Calculated properties

Formula & Symmetry & Case & Method & Atomic volume [Å³ per atom] \\
\hline
Ti$_{2}$NbCu$_{3}$ & #156 & pressure: 15 GPa & PBEsol & 13.0 \\